Computed values

| crystal | space group | system | theory | remark | result |
|---|---|---|---|---|---|
| hexagonal ZnO | P63mc | Cd_Zn at an (a+c)-type threading mixed dislocation, b = 1/3⟨11-23⟩, line direction [0001], slip plane (1-100), lowest-energy core found, one defect every 10.4 Å along the line | DFT (r2SCAN) | this method missed its lab check in Si; may not be converged with the cell's size | Eb to the dislocation (Eb > 0 attractive), EF − E_VBM = 0.11 eV 0.57 eV; Eb to the dislocation (Eb > 0 attractive), EF − E_VBM = 1.19 eV 0.57 eV |
| HfZrO4 | Pc | N on O's site next to W on Hf's site, polar orthorhombic phase, Hf and Zr in alternate (001) planes, charge -1, spin 1, on the O site with 2 Hf and 2 Zr at a mean 2.19 Å, about C1 symmetry, nucleus: N with 1 W at 2.05 Å, 2 Zr at 2.09 to 2.18 Å and 1 Hf at 2.19 Å, part of the defect, 2.05 Å from the atom with the most spin | PBEsol on HSE06 geometries | - | a_iso(¹⁴N) -1.53 MHz; dipolar hyperfine coupling T of ¹⁴N (A∥ = A_iso + 2T) -0.97 MHz; quadrupolar coupling constant CQ for nitrogen-14 1.10 MHz; ∫(ρ↑ − ρ↓) dV over the atom's Voronoi cell 0.080 electrons |
| aqueous conversion of [Pb(SO4)2(H2O)4]²⁻ (octahedral, singlet, ligand bound by 2 sulfuryl O) to [Pb(SO4)2(H2O)2]²⁻ (pyramidal, with the ion at the apex, singlet, ligand bound by 2 sulfuryl O) | - | balanced by liquid water; ligand, in any protonation state: sulfate | ωB97M-V/SMD//B3LYP-D4 with 12 explicit outer waters and a learned potential's vibrations | not checked against measurements; unsure by about 10 kJ/mol | ΔG°(25 °C) 12.0 kJ/mol |
| HfO2(001) (monoclinic, hydroxylated, bridging OH at 7.6 nm⁻²) | - | surface O atom (bonded to 2 Hf; accepting an H bond from N; 0.1 Å below the adsorbate-free surface's top heavy atom) beside reacted Zr(NMe2)4 (turned into C8H26N4Zr (with H2 from the slab, on O)), areal coverage of 0.95 per square nanometer | HSE06 ΔSCF on r²SCAN+rVV10 geometries | its lab check passed, but had no case like this; other products may be lower | binding energy Eb of the oxygen 1s level with respect to the vacuum level of the surface without adsorbates (calibrated to one measured line) 534.15 eV; O 1s binding energy shift relative to the substrate peak -1.16 eV |
| corundum (Al2O3) | - | Cu interstitial defect next to substitutional N on the O site, charge +1, C1 symmetry, atom: the defect's N, with 4 Al and 1 Cu as neighbours | DFT (r2SCAN) | - | maximum eigenvalue of the atom's 3×3 on-site Hessian block (all other atoms frozen) 28.3 eV/Å²; intermediate principal value of the onsite force-constant tensor Φii (all other atoms clamped) 25.3 eV/Å²; smallest eigenvalue of the on-site force-constant matrix with all other atoms held fixed 18.1 eV/Å² |
| CH3CH2I adsorbed on Ir(111) precovered with 11.6 F per nm² | - | 1.03 nm² cell | rev-vdW-DF2 | - | adsorbate net charge from Bader charge analysis 0.71 e; ΔWF on adsorption -1.83 eV; maximum harmonic vibrational wavenumber of the adsorbate 3071 cm^-1 |
| bixbyite In2O3 | - | substitutional Gd on the In site, indium site of point symmetry C2, charge-neutral, defect density 1e20 cm⁻³, 300 K, single-mode relaxation-time approximation | PBEsol (partly with r²SCAN force constants) + T-matrix and Boltzmann transport | the same calculation in r2SCAN missed its lab check | frequency below which phonons contribute 50% of κL 1.5 THz; phonon mean free path at 50% cumulative thermal conductivity 130 nm |
| a-Si3N4 surface at coverages of 4.3 nm⁻² for NH2 and 4.3 nm⁻² for NH | - | O atom (in C11H20O2; bonded to C, and to Si of the surface; accepting an H bond from O) of reacted 2,2,6,6-tetramethyl-3,5-heptanedione (enol) (inserted into a surface Si-N bond), areal coverage of 0.43 per square nanometer | r²SCAN ΔSCF on r²SCAN+rVV10 geometries | its lab check passed, but had no case like this; one small patch, and a learned potential made the glass; the surface is metastable, as it has a lower form; other products may be lower | binding energy Eb of the oxygen 1s level with respect to the vacuum level of the surface without adsorbates (calibrated to one measured line) 535.64 eV |
| hexagonal La2O3 | P-3m1 | Ge on La's site next to Si on La's site, charge -1, spin 1/2, about C1 symmetry, nucleus: Ge with 2 O at 1.91 to 1.95 Å, part of the defect and with the most spin | PBEsol on HSE06 geometries | this charge is never the stable one; the isotropic part lacks core polarization | ⁷³Ge Fermi contact hyperfine interaction 21.3 MHz; uniaxial part (A∥ − A_iso)/2 of the Ge-73 hyperfine tensor -23.6 MHz |
| a-In–Ga–Zn–O with cation ratio In:Ga:Zn = 3:1:1 | - | O atom (neighbours In at 2.10 Å (which has 6 O), Zn at 2.11 Å (4 O), In at 2.12 Å (5 O), In at 2.23 Å (6 O)), quenched sample no. 8, free of defects, convolved with a 1 eV broadening function, energies calibrated on the observed peak of ZnO | r²SCAN with a full core hole | not checked against measurements; a learned potential made the glass | O K-edge XAS peak cross-section (1st of 3 peaks) 1.15 Mb; O K-edge XANES peak height (absolute cross section, 2nd of 3 peaks) 0.79 Mb; σ_peak (O K-edge XAS, peak 3 of 3) 0.84 Mb |
| O-deficient site (V_O) with added F close to the a-HfO2/a-InGa3Zn2O8 interface | - | distance from interface 1 into the amorphous HfO2: 0.2 Å | DFT (r2SCAN) | one site in one model; includes a wider rearrangement of the stack; a lower structure may be missing; not checked against measurements | Eb(F) referenced to F interstitial 4.0 Å inside a-HfO2, bound > 0, EF = EV of a-InGa3Zn2O8 0.72 eV |
| beta-Ga2O3 | - | substitutional Li on the Ga site next to substitutional Al on the Ga site, charge -1, spin 1/2, on the Ga site with 4 O at a mean 1.84 Å and the Ga site with 6 O at a mean 2.00 Å, about C1 symmetry, nucleus: Ga with 6 O at 1.84 to 2.15 Å, 4.28 Å from the atom with the most spin | DD-PBE0 on HSE06 geometries | the isotropic part lacks core polarization | A_iso(⁶⁹Ga) -2.92 MHz; ⁶⁹Ga anisotropic hyperfine parameter b (A∥ = a + 2b) 0.21 MHz |
| (0001)-oriented LaF3 surface | - | ligand transfer F* + BF2Cl → Cl* + BF3, which hands Cl to a top La atom (originally bonded to 9 F), surface area of 1.33 nm² per cell | RPBE//r²SCAN+rVV10 | r2SCAN+rVV10 missed its lab check on barriers; a higher saddle may lie on the way; a lower path may exist | activation energy from the adsorbed state 0.14 eV; ETS relative to the separated reactants -0.18 eV; barrier for the reverse step, starting from the adsorbed products 0.20 eV |
| rutile GeO2 | P42/mnm | N on O's site next to N on O's site, in its lowest form at each charge | DFT (r2SCAN) | the supercell may bias an open shell's anisotropy; not checked against measurements | P_min (q = 0), lowest principal value of the elastic dipole tensor Pij (P > 0 for expansion) 5.2 eV; median of the three elastic dipole tensor eigenvalues for the defect with charge 0 (positive when the crystal tends to expand) 6.7 eV; largest eigenvalue of the defect force-dipole tensor at charge 0 (positive when the defect expands the lattice) 8.3 eV |
| SiMe2(NMe2)2 adsorbed on bare Cu(100) | - | coverage 0.99 per nm², intact | r²SCAN+rVV10 | - | Q_Bader(adsorbate), net 0.00 e; adsorbate-induced work-function shift, Δφ -1.71 eV |
| a-Ga-Zn-O (cation ratio Ga:Zn = 1:2) | - | Zn atom (with a share of the trapped electrons; neighbours O at 1.86 and 2.18 Å; nearest metal Ga at 2.42 Å; 2.61 Å from the defect) at interstitial H (charge -1; as a hydroxyl; nearest metals Ga at 2.5 Å, Zn at 2.6 Å, Zn at 2.7 Å, Zn at 2.8 Å and Ga at 2.8 Å) | LAK on r²SCAN geometries | such values missed their lab check; a learned potential made the glass; metals trap two of the electrons, and in HSE06 such forms are almost never as stable as charge +1 | ⁶⁷Zn C_Q -47.2 MHz; quadrupole asymmetry parameter η 0.78 |
| an As vacancy with added 2 H near the interface of Al2O3 on cation-terminated In0.5Ga0.5As(001) | - | 2.0 Å into the In0.5Ga0.5As from interface 1, the upper cation-terminated (001) face of In0.5Ga0.5As against Al2O3 | hybrid DFT (HSE06) | one site in one model | net spin moment of the cell at charge 0 1 Bohr magnetons; maximum Hirshfeld spin moment on a single atom (In), charge state 0 0.41 Bohr magnetons |
| otherwise clean (110)-oriented AlAs surface | - | reaction AsH2C(CH3)3(g) + Cl* → AsHC(CH3)3* + HCl(g) (exchange with a surface group; the molecule's H atom bonds to the surface group's Cl atom, and the rest of the molecule stays on the surface) at a surface Al atom, neighbouring As capped by H, 1.36 nm² simulation cell | RPBE//r²SCAN+rVV10 | not checked against measurements; no saddle was found | activation energy from the adsorbed state 1.86 eV |
| the aqueous cleavage of the Si-C bond of Si(OH)2F-CH2SiH3 (a cluster model of SiC or SiCO) by two HF | - | 3 further explicit waters, etchant at 1 mol/L, its parts already together, associative path | ωB97M-V/C-PCM//B3LYP-D4 | this method missed its lab check | relative Gibbs energy of the post-reaction complex (25 °C, separated reactants as zero) -67.1 kJ/mol |
| low quartz (SiO2) | - | substitutional S on the O site next to substitutional Mg on the Si site, charge +1, spin 1/2, about C1 symmetry, nucleus: O with 1 Si at 1.57 Å and 1 Mg at 1.84 Å, 3.06 Å from the atom with the most spin | hybrid DFT (HSE06) | this charge is never the stable one | ¹⁷O isotropic hyperfine coupling constant -4.28 MHz; electron–nuclear dipolar coupling constant T for ¹⁷O (A∥ = A_iso + 2T) -1.43 MHz; ¹⁷O nuclear quadrupole coupling e²Qq/h -2.60 MHz; η 0.56; ∫(ρ↑ − ρ↓) dV over the atom's Voronoi cell 0.009 electrons; spin-up minus spin-down s occupation in the atom's PAW sphere 0.001 electrons |
| vapor-phase ligand metathesis of WBr5 with Al(C2H5)3 giving W(C2H5)Br4 and Al(C2H5)2Br | - | - | collision theory for hard spheres 5 Å across | not checked against measurements; no saddle was found, and the real rate may be far lower | log10 of the upper-bound bimolecular rate constant in cm³/(molecule·s) at 100 °C (high-pressure limit) -9.6; log10 of the upper-bound bimolecular rate constant in cm³/(molecule·s) at 200 °C (high-pressure limit) -9.6; log10 of the upper-bound bimolecular rate constant in cm³/(molecule·s) at 300 °C (high-pressure limit) -9.6; log10 of the upper-bound bimolecular rate constant in cm³/(molecule·s) at 400 °C (high-pressure limit) -9.5 |
| heavily selenium-doped AlSb (F-43m, 1.1×10²¹ dopant atoms/cm³ on 6.25% of the antimony sites) | - | ordered doping with neutral centers, lattice parameters constrained to undoped r2SCAN+rVV10 values, excluding spin-orbit coupling | DFT (r2SCAN) | the same calculation in HSE06 missed its lab check | theoretical Δ(EC − EV) on doping for the host-like band edges -0.039 eV |
| a-In–Ga–Zn–O with cation ratio In:Ga:Zn = 1:4:1 | - | O atom (bonded to 2 Ga and 1 Zn at 1.86 to 1.89 Å), defect-free, melt-quenched sample 5 | HSE06 on r²SCAN geometries | such values missed their lab check; a learned potential made the glass | ¹⁷O QCC (C_Q) 5.10 MHz |
| a-In–Ga–Zn–O with cation ratio In:Ga:Zn = 2:3:1 | - | O atom (bonded to 1 In, 1 Ga and 2 Zn; 3.31 Å from the defect) at an O vacancy holding one H (charge +1; as H on metal; the missing O was bonded to 1 In, 2 Ga and 1 Zn; nearest metals Ga at 2.0 Å, Zn at 2.1 Å, In at 2.3 Å, Ga at 2.4 Å and Ga at 3.4 Å) | DFT (r2SCAN) | not checked against measurements; a learned potential made the glass; includes a lasting rearrangement of the glass; without the cell's charged background, about 0.2 eV higher per unit of positive charge; with the core hole its sign may differ | initial-state ΔBE(O 1s) vs. the O mean in the defect-free film 0.11 eV; O 1s binding energy shift without final-state effects, relative to the same atom in the absence of the defect 0.25 eV |
| ZnSe (F-43m) with Cu replacing 3.12% of the Zn atoms (6.9×10²⁰ cm⁻³) | - | neutral dopants in a periodic supercell, undoped r2SCAN lattice parameters, without SOC | TASK on r²SCAN geometries | not checked against measurements; its carriers are neither clearly free nor bound; the valence band edge is ill-defined | shift of the lowest minority-spin VBM-derived level upon doping -0.300 eV; lowest Ev sublevel spectral weight (minority spin) 35 %; doping-induced shift of the second-lowest level of the split valence band edge (minority spin) 0.279 eV; spectral weight of the second-lowest minority-spin level derived from the valence-band edge 64 % |
| h-BN | P63/mmc | C on B's site next to O on N's site, at the measured lattice, charge 0 | DFT (r2SCAN) | - | mean Bader charge per atom for 2 B atoms lying 1.9 Å from the defect center 2.27 e; mean Bader charge per atom for 2 N atoms lying 2.0 Å from the defect center -1.93 e; mean Bader charge per atom for 2 N atoms lying 2.5 Å from the defect center -2.21 e; mean Bader charge per atom for 2 B atoms lying 2.6 Å from the defect center 2.21 e; mean Bader charge per atom for 2 N atoms lying 3.1 Å from the defect center -2.22 e; Q_B (Bader, single atom at r = 3.2 Å from the defect centre) 2.21 e |
| hexagonal MoC | P-6m2 | Ni interstitial defect | DFT (r2SCAN) | - | net Bader charge of nickel -0.18 e; Ni magnetic moment 0 Bohr magnetons; V_rel 13.1 Å³; shortest Ni-C interatomic distance 1.83 Å; shortest Ni-Mo interatomic distance 2.32 Å |
| diamond cubic Si | Fd-3m | Bi on Si's site next to interstitial Si, charge 0, spin 1/2, about Cs symmetry, nucleus: Si with 4 Si at 2.32 to 2.37 Å, 5.11 Å from the atom with the most spin, mean of 2 alike | PBEsol on HSE06 geometries | the isotropic part lacks core polarization | ²⁹Si Fermi contact term -40.3 MHz; axial component b of the ²⁹Si hyperfine tensor (A∥ = a + 2b) -2.40 MHz |
| hexagonal NbSi2 | P6222 | missing Nb atom next to a C interstitial defect, in a hole beside the vacant site | DFT (r2SCAN) | not checked against measurements | E_f − E_f,min for C sites, Nb-rich limit bounded by zero native defect formation energy 4.30 eV; E_f − E_f,min for C sites, Si-rich limit bounded by zero native defect formation energy 0.00 eV; formation energy relative to the most stable C site, at the midpoint of the chemical potential range 1.41 eV |
| distorted cubic TaN(100) without adsorbates | - | Zr atom (bonded to 3 N and 5 C, and to N of the surface) of intact adsorbed ZrCp(NMe2)3, areal coverage of 0.65 per square nanometer | RPBE ΔSCF on r²SCAN+rVV10 geometries | not checked against measurements; the thin slab distorts; the surface is metastable, as it has a lower form; the slab is probably too thin, so it may be 0.4 eV off; less sure for a transition metal in a compound | core-level Zr 3d5/2 binding-energy shift (relative to Zr bonded to 3 N and 5 C in gaseous ZrCp(NMe2)3, after adding the adsorbate-free surface's work function) -1.64 eV |
| a-In–Ga–Zn–O with cation ratio In:Ga:Zn = 2:1:1 | - | O atom (bonded to 2 In, 1 Ga and 1 Zn; 3.45 Å from the defect) at an O vacancy with one H 2.6 Å away (charge -1; as H on metal; the missing O was bonded to 2 In and 2 Zn; the metals nearest to the vacant site are Zn at 1.6 Å, In at 1.9 Å, In at 2.1 Å, Zn at 2.5 Å and Zn at 3.5 Å) | HSE06 on r²SCAN geometries | such values missed their lab check; a learned potential made the glass; metals trap two of the electrons, and in HSE06 such forms are almost never as stable as charge +1 | ¹⁷O QCC (C_Q) -1.41 MHz |
| gas-phase dissociative ionization e⁻ + Fe(dmbd)(CO)3 → Fe(dmbd)(CO)2⁺ + CO + 2 e⁻ | - | dmbd: 2,3-dimethylbutadiene | PBE0-D3(BJ)//ωB97X-D3(BJ) | not checked against measurements; the double hybrid and the other functionals disagree; a ground state's spin is unsure | thermochemical threshold at 0 K 8.37 eV |